Simulation summary

α-Al2O3 (space group R-3c), vacancy of Al, charge -2, spin 1/2, about C1 symmetry, nucleus: O with 4 Al at 1.86 to 2.04 Å, 2.5 Å from the atom with the most spin / r2SCAN on HSE06 geometries / net spin on the atom (in its Voronoi cell) 0.123 electrons
Si-I, interstitial Mo atom, charge +1, spin 1/2, about C3v symmetry, nucleus: Si with 4 Si at 2.35 to 2.36 Å, 4.5 Å from the atom with the most spin, mean of 6 alike / HSE06 hybrid DFT (remark: sensitive to the k-mesh) / net spin on the atom (in its Voronoi cell) 0.001 electrons / net s spin on the atom (in its PAW sphere) -0.001 electrons / net p spin on the atom (in its PAW sphere) -0.002 electrons / net d spin on the atom (in its PAW sphere) 0.001 electrons
monoclinic ZrO2 (space group P21/c), interstitial H next to interstitial H, charge +1, spin 1/2, about C1 symmetry, nucleus: Zr with 7 O at 2.07 to 2.27 Å, 3.25 Å from the atom with the most spin / DD-PBE0 on HSE06 geometries (remark: this charge is never the stable one) / net spin on the atom (in its Voronoi cell) 0.146 electrons
InGaZnO4 (space group P2/m), Fe substitutional on Ga, Ga and Zn ordered in rows, charge +1, spin 2, about Cs symmetry, nucleus: Fe with 5 O at 1.81 to 1.98 Å, part of the defect and with the most spin / DD-PBE0 on HSE06 geometries / net spin on the atom (in its Voronoi cell) 3.575 electrons
baddeleyite-type HfO2, defect pair of the O vacancy and a N substitutional on O, charge 0, spin 1/2, on the O site with 4 Hf at a mean 2.20 Å and the O site with 3 Hf at a mean 2.08 Å, about C1 symmetry, nucleus: Hf with 6 O at 2.06 to 2.25 Å and 1 N at 2.19 Å, 6.16 Å from the atom with the most spin / PBEsol on HSE06 geometries / net spin on the atom (in its Voronoi cell) 0.010 electrons
alpha-quartz SiO2 (space group P3221), Pt on Si's site, charge +1, spin 1/2, about C2 symmetry, nucleus: Si with 4 O at 1.59 to 1.68 Å, 3.13 Å from the atom with the most spin, mean of 2 alike / DD-PBE0 on HSE06 geometries (remark: the ground state is unsure) / net spin on the atom (in its Voronoi cell) 0.001 electrons
4H-SiC, defect pair of the Si vacancy and an As substitutional on Si, 4H polytype, charge -2, spin 1/2, on the quasi-cubic site of Si and the quasi-cubic site of Si, about C1 symmetry, nucleus: Si with 4 C at 1.83 to 1.90 Å, 1.83 Å from the atom with the most spin / HSE06 hybrid DFT / net spin on the atom (in its Voronoi cell) 0.006 electrons / net s spin on the atom (in its PAW sphere) -0.004 electrons / net p spin on the atom (in its PAW sphere) -0.008 electrons / net d spin on the atom (in its PAW sphere) 0.011 electrons
C (space group Fd-3m), defect pair of an interstitial H atom and a single vacancy, charge 0, spin 3/2, about C3v symmetry, nucleus: C with 4 C at 1.54 Å, 2.52 Å from the atom with the most spin, mean of 3 alike, the higher in isotropic coupling's size of 2 such / r2SCAN on HSE06 geometries (remark: a state with opposed spins is lower; not HSE06's ground state) / net spin on the atom (in its Voronoi cell) 0.015 electrons
β-Si3N4, defect pair of an interstitial H atom and a P substitutional on Si, charge +1, spin 1/2, about C1 symmetry, nucleus: P with 4 N at 1.65 to 1.66 Å, part of the defect, 3.11 Å from the atom with the most spin / HSE06 hybrid DFT (remark: this charge is never the stable one) / net spin on the atom (in its Voronoi cell) 0.001 electrons / net p spin on the atom (in its PAW sphere) 0.001 electrons / net d spin on the atom (in its PAW sphere) 0.001 electrons
bixbyite In2O3 (space group Ia-3), defect pair of the O self-interstitial and a Si substitutional on In, charge +2, spin 1/2, on the In site with 6 O at a mean 2.19 Å, about C1 symmetry, nucleus: In with 6 O at 2.07 to 2.49 Å, 3.09 Å from the atom with the most spin / PBEsol on HSE06 geometries / net spin on the atom (in its Voronoi cell) 0.004 electrons
ordered Hf0.5Zr0.5O2 (space group Pc), oxygen divacancy, polar orthorhombic phase, Hf and Zr in alternate (001) planes, charge +1, spin 1/2, on the O site with 1 Hf and 2 Zr at a mean 2.11 Å and the O site with 2 Hf and 2 Zr at a mean 2.19 Å, about C1 symmetry, nucleus: Hf with 6 O at 2.03 to 2.24 Å, 3.91 Å from the atom with the most spin / r2SCAN on HSE06 geometries / net spin on the atom (in its Voronoi cell) 0.179 electrons
cubic Y2O3, oxygen divacancy, charge -1, spin 1/2, about C2 symmetry, nucleus: Y with 6 O at 2.24 to 2.38 Å, 3.95 Å from the atom with the most spin, mean of 2 alike / PBEsol on HSE06 geometries / net spin on the atom (in its Voronoi cell) 0.052 electrons